formula & symmetry & case & theory & result \\
\hline
PtTa$_7$ & No. 139 & - & DFT (PBEsol) & density of states within about 0.2 eV of the Fermi energy 0.685 states/eV per atom; Voigt–Reuss–Hill shear modulus 87.47 GPa; isotropic Young's modulus in the Voigt–Reuss–Hill (VRH) scheme 232.3 GPa; elastic stiffness coefficient c$_{11}$ 342.8 GPa; elastic stiffness coefficient c$_{12}$ 155.5 GPa; elastic stiffness coefficient c$_{13}$ 178.9 GPa \\
TiSc$_2$N$_2$ & No. 71 & - & HISS & density of states within about 0.2 eV of the Fermi energy 0.412 states/eV per atom \\
ordered W$_{0.5}$Mo$_{0.5}$Ru & No. 47 & - & LDA (VWN) & density of states within about 0.2 eV of the Fermi energy 1.059 states/eV per atom; Fermi-surface average of v$_F$ 4.888 10⁵ m/s \\
SmKSe$_2$ & No. 166 & external pressure of 1 GPa & hybrid DFT (HSE06) & density of states within about 0.2 eV of the Fermi energy 0.733 states/eV per atom; spin polarization ratio near the Fermi energy 99.04 %; maximum local spin moment 5.385 μ_B \\
AlGaZnRu & No. 216 & - & DFT (r2SCAN) & density of states within about 0.2 eV of the Fermi energy 0.475 states/eV per atom; Fermi-surface average of v$_F$ 6.142 10⁵ m/s; directionally averaged bare plasma frequency 6.172 eV; orientationally averaged ρλ figure of merit 8.788 10⁻¹⁶ Ω m² \\
NbVZrN$_3$ & No. 156 & at the lattice parameters of ZrTiNbN$_3$ & revTPSS & density of states within about 0.2 eV of the Fermi energy 0.626 states/eV per atom \\
Ru$_2$CaC$_2$ & No. 70 & - & DFT (LDA) & density of states within about 0.2 eV of the Fermi energy 0.205 states/eV per atom \\
PdCo$_2$FeN & No. 123 & - & optB86b-vdW & density of states within about 0.2 eV of the Fermi energy 0.946 states/eV per atom; spin polarization ratio near the Fermi energy -60.96 %; maximum local spin moment 2.646 μ_B \\